Simulation summary

HSE06 run on triclinic RuCo₃NiAg₃ (space group No. 1), P1 chemical order, 47% hetero-pairs finished: net magnetic moment μ = 1.10 μB/atom
LDA+SOC run on tetragonal USbBi (space group No. 129) finished: net magnetic moment μ = 0.00 μB/atom
PBEsol run on Ta4Cr3C7 (space group R3), spins 120° order finished: net magnetic moment μ = 0.00 μB/atom
LDA run on hexagonal CrWB₄ (space group No. 191) finished: net magnetic moment μ = 0.15 μB/atom
HSE06+D3(BJ) run on tetragonal NdOAt (space group No. 129) finished: net magnetic moment μ = 1.00 μB/atom
AM05+U run on tetragonal ferric antimonate (space group No. 109) finished: net magnetic moment μ = 0.00 μB/atom
PBEsol+SOC run on tetragonal NpSbS (space group No. 129) finished: net magnetic moment μ = 1.12 μB/atom
DD-RSH-CAM run on rhombohedral MnTiCl₆ (space group No. 148), shear strain of +2.25% between the [11-20] and [0001] directions finished: net magnetic moment μ = 0.62 μB/atom
PBEsol run on LaFe2Ga (space group P63/mmc), spins alternating (11-20) planes finished: net magnetic moment μ = 0.00 μB/atom
r2SCAN run on monoclinic Co₂AgNi₅ (space group No. 3), ε_biax = +1.5% in the (001) plane finished: net magnetic moment μ = 0.89 μB/atom
r2SCAN run on cubic RuCuZn₂ (space group No. 221) finished: net magnetic moment μ = 0.15 μB/atom
LDA run on tetragonal Fe₄Pt (space group No. 87), collinear up-up-down state finished: net magnetic moment μ = 0.40 μB/atom